formula  space group  case  theory  remark  result
Zr8Ga4BC3  R-3m  -  DFT (PBEsol)  -  mean density of states in a window of roughly ±0.4 eV centred on E_F 0.450 states/eV per atom; VRH shear modulus G 65.73 GPa; Hill Young's modulus E_H 168.1 GPa; C11 269.7 GPa; C12 67.01 GPa; C13 71.68 GPa
ScFe3  R-3m  -  r2SCAN meta-GGA  -  mean density of states in a window of roughly ±0.4 eV centred on E_F 0.743 states/eV per atom; spin polarization around the Fermi energy -51.96 %; highest spin moment of any atom 2.630 μ_B
Mg₃Y₄Ga  P4/mmm  -  r2SCAN+D3(BJ)  -  mean density of states in a window of roughly ±0.4 eV centred on E_F 0.823 states/eV per atom
B1 niobium carbide  -  La substitutional on Nb, 1 out of 27  r2SCAN+rVV10  -  mean density of states in a window of roughly ±0.4 eV centred on E_F 0.353 states/eV per atom
Ni₅GaSe₈  I4̄m2  neutral Ni self-interstitial, 28 atoms per supercell  r2SCAN meta-GGA  -  mean density of states in a window of roughly ±0.4 eV centred on E_F 0.632 states/eV per atom
CeCuAl  P-62m  -  HSE06 hybrid DFT  -  mean density of states in a window of roughly ±0.4 eV centred on E_F 0.458 states/eV per atom; spin polarization around the Fermi energy 3.51 %; highest spin moment of any atom 0.995 μ_B
Pd₁₃Ag₃  Amm2  neutral Pd-site vacancy (site 4 of 7), 32 atoms per supercell  AM05  -  mean density of states in a window of roughly ±0.4 eV centred on E_F 1.376 states/eV per atom
VCo₈  I4/mmm  -  MS-B86bl  doubtful  mean density of states in a window of roughly ±0.4 eV centred on E_F 0.717 states/eV per atom; spin polarization around the Fermi energy -53.55 %; highest spin moment of any atom 1.653 μ_B